Simulation summary

| crystal | space group | system | functional | remark | result | expt. |
|---|---|---|---|---|---|---|
| AlInZn3O6 | R3m, No. 160 | at p = 6 GPa | PBEsol | - | relative change in volume ΔV/V_0 -3.819 % | - |
| SrCu2O3 | Cmmm | at 3 GPa | r²SCAN | - | density of states N(E) averaged over approximately E_F ± 0.2 eV 0.301 states/eV per atom | - |
| GeSiO4 | Cc, No. 9 | - | PBE | - | average volume per atom 19.0 Å³/atom | - |
| Zn3Mn2Li3 | P4mm, No. 99 | - | LDA | doubtful: it includes the strain energy of another functional's geometry | E_f 0.29 eV atom⁻¹ | - |
| In3Ag3Mg2 | P-6m2, No. 187 | under biaxial strain of -1.2% in the (0001) plane | PBE | - | average volume per atom 20.6 Å³/atom | - |
| LiHO | Pmc2_1, No. 26 | - | PBE | doubtful | hole effective mass m_h* harmonically averaged over directions 2.026 m_0 | - |
| NaLa2FeO6 | R-3 | +2% biaxial strain in the (11-20) plane | vdW-DF-cx | - | largest local magnetic moment (spin contribution) 2.299 μ_B | - |
| In2SeS | - | sheet, -1% biaxial strain in its plane | PBE | doubtful | E_vac − E_VBM 6.31 eV | - |
| rock-salt CsCl | Fm-3m | +1% uniaxial strain along [111] | GW (G0W0@PBE) | - | theoretical lowest direct bandgap 7.637 eV | unstrained CsCl (Pm-3m): band gap 8.3 eV |
| LaSe | Fm-3m, No. 225 | using the LaTe cell parameters | PET-MAD-S 1.6 (machine-learned potential) | - | longitudinal acoustic velocity (polycrystalline average) 2.987 km s⁻¹; speed of sound (shear waves, polycrystal) 1.405 km s⁻¹; elastic-constant Debye temperature T_D 145.9 K | unstrained LaSe (NaCl type, Fm-3m): Debye temperature 231 K (calorimetric, from specific heat at helium temperatures) |
| PbZnPdRu | P4mm, No. 99 | under biaxial strain of +1.6% in the (001) plane | PET-MAD-S 1.6 (machine-learned potential) | - | lowest q = 0 optical phonon frequency ν_opt (minus sign if imaginary) 73.51 cm-1 | - |
| 3R-MoS2 | - | [11-20] axis strained uniaxially by +0.8% | r²SCAN+rVV10 | - | theoretical bandgap energy 0.96 eV | - |
| Al4TeSeS2 | P3m1, No. 156 | at p = 6 GPa | r²SCAN+D3(BJ) | - | lowest q = 0 optical phonon frequency ν_opt (minus sign if imaginary) 41.88 cm-1 | - |
| ReVS2Se2 | P3m1, No. 156 | using the MoReS2Se2 cell parameters | PBE+D3(BJ) | - | average nearest-neighbor distance ⟨d_NN⟩ 2.408 Å; average distance from the V site to its 6 nearest neighbors 2.401 Å | - |
| Al5CuMoTa | P4/mmm, No. 123 | -3% (001) biaxial strain, out-of-plane dimension fixed | r²SCAN | - | average nearest-neighbor distance ⟨d_NN⟩ 2.597 Å; min. Ta–1NN distance 2.597 Å; largest Ta–ligand distance in the first coordination shell 2.869 Å | - |
| HCdSCl | P6_3mc, No. 186 | - | PBE | - | average volume per atom 22.4 Å³/atom | - |